Relaxed structures from a DFT study of SiH3CH3 adsorbed on Ru/Si-terminated CsCl-type RuSi(110) precovered with 14.4 Si per nm²

They can include metastable forms and reference structures, such as a clean host or a free molecule. Learned potentials proposed many of the starting structures, and made any amorphous part.

A slab (CH6Ru32Si47), relaxed in rev-vdW-DF2 with the first 32 atoms held:
86
Lattice="10.1525 0 0 -3.3842 9.5719 0 0 0 27.5" pbc="T T F"
Ru 0.846 1.196 6
Si 3.384 1.196 6
Ru 5.922 1.196 6
Si 8.46 1.196 6
Si 0 3.59 6
Ru 2.538 3.59 6
Si 5.076 3.59 6
Ru 7.614 3.59 6
Ru -0.846 5.982 6
Si 1.692 5.982 6
Ru 4.23 5.982 6
Si 6.768 5.982 6
Si -1.692 8.375 6
Ru 0.846 8.375 6
Si 3.384 8.375 6
Ru 5.922 8.375 6
Si 0 0 8.072
Ru 2.538 0 8.072
Si 5.076 0 8.072
Ru 7.614 0 8.072
Ru -0.846 2.393 8.072
Si 1.692 2.393 8.072
Ru 4.23 2.393 8.072
Si 6.768 2.393 8.072
Si -1.692 4.786 8.072
Ru 0.846 4.786 8.072
Si 3.384 4.786 8.072
Ru 5.922 4.786 8.072
Ru -2.538 7.179 8.072
Si 0 7.179 8.072
Ru 2.538 7.179 8.072
Si 5.076 7.179 8.072
Si 3.41 1.228 10.13
Ru 2.534 3.592 10.143
Si 5.085 3.613 10.132
Ru 7.606 3.585 10.125
Si 6.795 6.012 10.134
Si -1.684 8.398 10.132
Ru 0.838 8.369 10.123
Ru 5.92 8.377 10.145
Ru 0.845 1.192 10.151
Ru 5.913 1.188 10.152
Si 8.439 1.151 10.169
Si -0.023 3.546 10.167
Si 1.671 5.937 10.168
Ru -0.856 5.973 10.153
Ru 4.232 5.977 10.153
Si 3.362 8.332 10.166
Si 6.729 2.43 12.126
Si -0.035 7.213 12.121
Si 0.033 0.016 12.239
Ru 2.613 0.115 12.199
Ru 9.145 2.261 12.216
Si 1.714 2.366 12.167
Ru 4.293 2.513 12.228
Ru 0.758 4.614 12.235
Si -1.672 4.742 12.175
Si 3.416 4.8 12.239
Ru 5.998 4.899 12.209
Ru 2.379 7.045 12.214
Si 5.101 7.151 12.167
Ru -2.471 7.301 12.234
Ru 4.143 9.399 12.234
Si 1.713 9.527 12.169
Si 3.967 0.884 14.277
Si 7.355 5.674 14.293
Si 7.683 1.947 14.376
Si 1.083 3.134 14.43
Si 5.992 3.692 14.397
Si 0.925 6.747 14.376
Si 4.469 7.919 14.428
Si -0.782 8.47 14.373
Si 6.275 0.076 14.468
Si -0.229 1.174 14.467
Si 3.609 3.322 14.53
Si -0.483 4.875 14.469
Si 3.161 5.957 14.469
Si 6.991 8.111 14.536
H 1.93 0.857 16.922
H 4.853 0.035 17.428
H -0.067 7.735 17.467
C 2.187 0.662 17.974
Si 0.255 9.05 18.104
H 2.425 1.625 18.449
H 1.298 0.246 18.471
H 0.595 8.798 19.537

A slab (CH6Ru32Si47), relaxed in rev-vdW-DF2 with the first 32 atoms held:
86
Lattice="10.1525 0 0 -3.3842 9.5719 0 0 0 27.5" pbc="T T F"
Ru 0.846 1.196 6
Si 3.384 1.196 6
Ru 5.922 1.196 6
Si 8.46 1.196 6
Si 0 3.59 6
Ru 2.538 3.59 6
Si 5.076 3.59 6
Ru 7.614 3.59 6
Ru -0.846 5.982 6
Si 1.692 5.982 6
Ru 4.23 5.982 6
Si 6.768 5.982 6
Si -1.692 8.375 6
Ru 0.846 8.375 6
Si 3.384 8.375 6
Ru 5.922 8.375 6
Si 0 0 8.072
Ru 2.538 0 8.072
Si 5.076 0 8.072
Ru 7.614 0 8.072
Ru -0.846 2.393 8.072
Si 1.692 2.393 8.072
Ru 4.23 2.393 8.072
Si 6.768 2.393 8.072
Si -1.692 4.786 8.072
Ru 0.846 4.786 8.072
Si 3.384 4.786 8.072
Ru 5.922 4.786 8.072
Ru -2.538 7.179 8.072
Si 0 7.179 8.072
Ru 2.538 7.179 8.072
Si 5.076 7.179 8.072
Si 3.411 1.229 10.13
Ru 2.535 3.592 10.139
Si 5.087 3.614 10.132
Ru 7.606 3.585 10.125
Si 6.796 6.013 10.137
Si -1.683 8.399 10.133
Ru 0.838 8.37 10.124
Ru 5.922 8.376 10.143
Ru 0.844 1.192 10.15
Ru 5.914 1.188 10.152
Si 8.437 1.15 10.17
Si -0.024 3.544 10.165
Si 1.669 5.936 10.168
Ru -0.857 5.975 10.155
Ru 4.232 5.978 10.152
Si 3.362 8.331 10.166
Si 6.726 2.434 12.132
Si -0.036 7.215 12.129
Si 0.032 0.019 12.237
Ru 2.614 0.118 12.199
Ru 9.144 2.258 12.216
Si 1.711 2.365 12.168
Ru 4.29 2.518 12.222
Ru 0.758 4.608 12.229
Si -1.671 4.741 12.176
Si 3.413 4.802 12.231
Ru 6 4.899 12.21
Ru 2.377 7.041 12.216
Si 5.099 7.149 12.169
Ru -2.47 7.308 12.237
Ru 4.145 9.394 12.232
Si 1.716 9.528 12.169
Si 3.986 0.916 14.266
Si 7.376 5.7 14.296
Si 7.688 1.972 14.385
Si 1.099 3.156 14.437
Si 6.017 3.733 14.422
Si 0.935 6.783 14.389
Si 4.485 7.94 14.435
Si -0.766 8.514 14.394
Si 6.287 0.095 14.464
Si -0.222 1.199 14.465
Si 3.628 3.369 14.518
Si -0.464 4.902 14.462
Si 3.169 5.983 14.464
Si 7.004 8.145 14.535
H 2.051 1.214 16.928
H 0.992 8.813 17.344
H 5.05 1.56 17.52
C 2.344 1.046 17.975
Si 4.142 0.517 18.091
H 1.682 0.274 18.394
H 2.175 1.98 18.532
H 4.528 0.296 19.518

A slab (CH6Ru32Si47), relaxed in rev-vdW-DF2 with the first 32 atoms held:
86
Lattice="10.1525 0 0 -3.3842 9.5719 0 0 0 27.5" pbc="T T F"
Ru 0.846 1.196 6
Si 3.384 1.196 6
Ru 5.922 1.196 6
Si 8.46 1.196 6
Si 0 3.59 6
Ru 2.538 3.59 6
Si 5.076 3.59 6
Ru 7.614 3.59 6
Ru -0.846 5.982 6
Si 1.692 5.982 6
Ru 4.23 5.982 6
Si 6.768 5.982 6
Si -1.692 8.375 6
Ru 0.846 8.375 6
Si 3.384 8.375 6
Ru 5.922 8.375 6
Si 0 0 8.072
Ru 2.538 0 8.072
Si 5.076 0 8.072
Ru 7.614 0 8.072
Ru -0.846 2.393 8.072
Si 1.692 2.393 8.072
Ru 4.23 2.393 8.072
Si 6.768 2.393 8.072
Si -1.692 4.786 8.072
Ru 0.846 4.786 8.072
Si 3.384 4.786 8.072
Ru 5.922 4.786 8.072
Ru -2.538 7.179 8.072
Si 0 7.179 8.072
Ru 2.538 7.179 8.072
Si 5.076 7.179 8.072
Si 3.411 1.226 10.134
Ru 2.536 3.591 10.144
Si 5.084 3.612 10.132
Ru 7.607 3.584 10.123
Si 6.795 6.014 10.13
Si -1.684 8.399 10.132
Ru 0.837 8.371 10.125
Ru 5.918 8.378 10.143
Ru 0.848 1.191 10.153
Ru 5.913 1.188 10.153
Si 8.439 1.151 10.168
Si -0.022 3.546 10.166
Si 1.67 5.937 10.169
Ru -0.855 5.974 10.152
Ru 4.229 5.978 10.151
Si 3.361 8.332 10.167
Si 6.733 2.428 12.122
Si -0.04 7.217 12.127
Si 0.032 0.015 12.238
Ru 2.614 0.113 12.209
Ru 9.147 2.259 12.214
Si 1.716 2.365 12.168
Ru 4.297 2.515 12.233
Ru 0.759 4.613 12.233
Si -1.671 4.741 12.169
Si 3.417 4.802 12.239
Ru 5.997 4.901 12.199
Ru 2.376 7.046 12.216
Si 5.098 7.151 12.168
Ru -2.475 7.3 12.227
Ru 4.142 9.4 12.234
Si 1.713 9.528 12.175
Si 3.974 0.893 14.293
Si 7.355 5.674 14.277
Si 7.695 1.966 14.378
Si 1.087 3.137 14.429
Si 5.99 3.691 14.377
Si 0.916 6.739 14.377
Si 4.471 7.924 14.431
Si -0.772 8.486 14.401
Si 6.289 0.093 14.47
Si -0.221 1.176 14.467
Si 3.609 3.331 14.534
Si -0.49 4.867 14.467
Si 3.158 5.965 14.466
Si 6.997 8.115 14.529
H 5.362 5.721 16.923
H 8.245 4.755 17.424
H 6.612 2.967 17.475
C 5.618 5.523 17.975
Si 7.006 4.266 18.106
H 5.912 6.478 18.437
H 4.712 5.161 18.485
H 7.337 4 19.539

A slab (CH6Ru32Si47), relaxed in rev-vdW-DF2 with the first 32 atoms held:
86
Lattice="10.1525 0 0 -3.3842 9.5719 0 0 0 27.5" pbc="T T F"
Ru 0.846 1.196 6
Si 3.384 1.196 6
Ru 5.922 1.196 6
Si 8.46 1.196 6
Si 0 3.59 6
Ru 2.538 3.59 6
Si 5.076 3.59 6
Ru 7.614 3.59 6
Ru -0.846 5.982 6
Si 1.692 5.982 6
Ru 4.23 5.982 6
Si 6.768 5.982 6
Si -1.692 8.375 6
Ru 0.846 8.375 6
Si 3.384 8.375 6
Ru 5.922 8.375 6
Si 0 0 8.072
Ru 2.538 0 8.072
Si 5.076 0 8.072
Ru 7.614 0 8.072
Ru -0.846 2.393 8.072
Si 1.692 2.393 8.072
Ru 4.23 2.393 8.072
Si 6.768 2.393 8.072
Si -1.692 4.786 8.072
Ru 0.846 4.786 8.072
Si 3.384 4.786 8.072
Ru 5.922 4.786 8.072
Ru -2.538 7.179 8.072
Si 0 7.179 8.072
Ru 2.538 7.179 8.072
Si 5.076 7.179 8.072
Si 3.412 1.227 10.137
Ru 2.537 3.59 10.144
Si 5.085 3.612 10.133
Ru 7.607 3.583 10.123
Si 6.795 6.014 10.13
Si -1.682 8.4 10.132
Ru 0.837 8.371 10.125
Ru 5.919 8.378 10.139
Ru 0.848 1.191 10.152
Ru 5.912 1.188 10.154
Si 8.438 1.15 10.168
Si -0.022 3.545 10.166
Si 1.669 5.936 10.17
Ru -0.854 5.974 10.153
Ru 4.228 5.978 10.15
Si 3.361 8.33 10.165
Si 6.732 2.428 12.127
Si -0.042 7.22 12.132
Si 0.029 0.016 12.232
Ru 2.616 0.113 12.21
Ru 9.146 2.256 12.216
Si 1.715 2.363 12.169
Ru 4.299 2.522 12.237
Ru 0.76 4.608 12.232
Si -1.669 4.741 12.169
Si 3.416 4.804 12.237
Ru 5.998 4.904 12.199
Ru 2.375 7.045 12.216
Si 5.095 7.151 12.168
Ru -2.478 7.304 12.222
Ru 4.142 9.395 12.229
Si 1.713 9.527 12.176
Si 3.988 0.909 14.296
Si 7.367 5.697 14.267
Si 7.701 1.991 14.387
Si 1.098 3.151 14.434
Si 5.999 3.721 14.39
Si 0.918 6.752 14.384
Si 4.48 7.938 14.436
Si -0.755 8.512 14.419
Si 6.302 0.111 14.462
Si -0.217 1.193 14.464
Si 3.617 3.353 14.535
Si -0.484 4.877 14.465
Si 3.161 5.981 14.465
Si 7.009 8.149 14.519
H 5.395 5.969 16.927
H 7.729 4.002 17.34
H -1.768 6.324 17.538
C 5.68 5.786 17.973
Si 7.482 5.269 18.096
H 5.02 5.002 18.374
H 5.498 6.71 18.543
H 7.861 5.039 19.523

A slab (CH6Ru32Si47), relaxed in rev-vdW-DF2 with the first 32 atoms held:
86
Lattice="10.1525 0 0 -3.3842 9.5719 0 0 0 27.5" pbc="T T F"
Ru 0.846 1.196 6
Si 3.384 1.196 6
Ru 5.922 1.196 6
Si 8.46 1.196 6
Si 0 3.59 6
Ru 2.538 3.59 6
Si 5.076 3.59 6
Ru 7.614 3.59 6
Ru -0.846 5.982 6
Si 1.692 5.982 6
Ru 4.23 5.982 6
Si 6.768 5.982 6
Si -1.692 8.375 6
Ru 0.846 8.375 6
Si 3.384 8.375 6
Ru 5.922 8.375 6
Si 0 0 8.072
Ru 2.538 0 8.072
Si 5.076 0 8.072
Ru 7.614 0 8.072
Ru -0.846 2.393 8.072
Si 1.692 2.393 8.072
Ru 4.23 2.393 8.072
Si 6.768 2.393 8.072
Si -1.692 4.786 8.072
Ru 0.846 4.786 8.072
Si 3.384 4.786 8.072
Ru 5.922 4.786 8.072
Ru -2.538 7.179 8.072
Si 0 7.179 8.072
Ru 2.538 7.179 8.072
Si 5.076 7.179 8.072
Si 3.411 1.228 10.131
Ru 2.533 3.593 10.139
Si 5.086 3.614 10.131
Ru 7.606 3.585 10.124
Si 6.796 6.013 10.137
Si -1.683 8.398 10.133
Ru 0.838 8.369 10.125
Ru 5.921 8.376 10.143
Ru 0.845 1.192 10.151
Ru 5.915 1.187 10.151
Si 8.437 1.15 10.17
Si -0.024 3.545 10.166
Si 1.669 5.936 10.169
Ru -0.856 5.974 10.155
Ru 4.231 5.978 10.152
Si 3.362 8.331 10.166
Si 6.726 2.434 12.132
Si -0.037 7.216 12.129
Si 0.031 0.018 12.236
Ru 2.615 0.116 12.203
Ru 9.143 2.258 12.215
Si 1.712 2.365 12.168
Ru 4.291 2.516 12.217
Ru 0.758 4.609 12.231
Si -1.672 4.741 12.175
Si 3.413 4.802 12.23
Ru 5.999 4.898 12.208
Ru 2.377 7.043 12.219
Si 5.099 7.149 12.169
Ru -2.472 7.306 12.236
Ru 4.144 9.394 12.232
Si 1.715 9.53 12.171
Si 3.984 0.913 14.275
Si 7.372 5.698 14.294
Si 7.689 1.974 14.385
Si 1.102 3.153 14.437
Si 6.013 3.731 14.419
Si 0.932 6.77 14.385
Si 4.482 7.938 14.434
Si -0.765 8.508 14.397
Si 6.288 0.097 14.466
Si -0.222 1.198 14.462
Si 3.628 3.364 14.513
Si -0.468 4.892 14.463
Si 3.17 5.977 14.466
Si 7.002 8.144 14.532
H 1.895 0.948 16.891
H 4.91 1.198 17.508
H 3.722 3.306 17.557
C 2.157 1.04 17.956
Si 3.79 1.94 18.167
H 2.208 0.027 18.381
H 1.344 1.583 18.461
H 4.12 2.095 19.616
